tetragonal Nb4Ru3O14 (space group P42/mnm, tetragonal), (100) surface by r2SCAN → workfunction 5.80 eV
orthorhombic AlZr3Ge2Si3 (space group Cmcm, orthorhombic), (011) surface by r2SCAN → workfunction 4.70 eV
TiB2 (space group C2/m), (001) surface by r2SCAN → workfunction 4.85 eV; vs experiment: TiB2 (P6/mmm): work function 3.88 eV (thermionic constant term, thermionic emission)
Zn12As7Te2 (space group C2/m), (110) surface by r2SCAN → workfunction 5.01 eV
hexagonal Ni2In (space group P63/mmc), (10-11) surface, no spin by PBEsol → workfunction 4.41 eV
Nb2B (space group I4/mcm), (312) surface by r2SCAN → workfunction 3.82 eV
cubic Ir7Er4Ge6 (space group Im-3m, cubic), (211) surface by r2SCAN → workfunction 4.00 eV
YNi3P3 (space group I4/mmm), (107) surface, no spin by r2SCAN → workfunction 4.18 eV
cubic Ir3Pa (space group Pm-3m, cubic), (211) surface by r2SCAN → workfunction 4.08 eV
orthorhombic Ga2Ni3GeSi3 (space group Pmmn, orthorhombic), (100) surface, no spin by r2SCAN → workfunction 4.87 eV
PdPtGaAl (space group P21), (102) surface by r2SCAN → workfunction 4.81 eV
rhombohedral AcRaS2 (space group R-3m, rhombohedral), (0001) surface by r2SCAN → workfunction 2.56 eV
cubic GaZn3Ir4 (space group Im-3m, cubic), (211) surface by r2SCAN → workfunction 4.88 eV
AgCu2O4 (space group C2/m), (100) surface by r2SCAN → workfunction 6.29 eV
monoclinic V2Ti2C3 (space group C2/m, monoclinic), (001) surface by r2SCAN → workfunction 3.65 eV
C15 Laves phase BaPd2 (space group Fd-3m), (331) surface by r2SCAN → workfunction 2.65 eV
Nb5WOs2 (space group R-3m), (11-23) surface by r2SCAN → workfunction 4.01 eV
cubic Ga3Ir4Mn (space group Im-3m, cubic), (211) surface by r2SCAN → workfunction 4.91 eV
full-Heusler CrCo2Ge, (110) surface by r2SCAN → workfunction 4.58 eV
tetragonal W4VGe3 (space group I4/mcm, tetragonal), (211) surface by r2SCAN → workfunction 4.51 eV
orthorhombic Nb2B3 (space group Cmcm, orthorhombic), (010) surface by r2SCAN → workfunction 4.02 eV
orthorhombic Pt5Co3 (space group Cmmm, orthorhombic), (221) surface by r2SCAN → workfunction 5.18 eV
monoclinic copper monoxide (space group P21/c, monoclinic), (010) surface by r2SCAN+U+rVV10 → workfunction 5.93 eV; vs experiment: CuO (tenorite, C2/c): work function 5.3 eV
antiperovskite PbLa3C, (310) surface by r2SCAN+rVV10 → workfunction 2.58 eV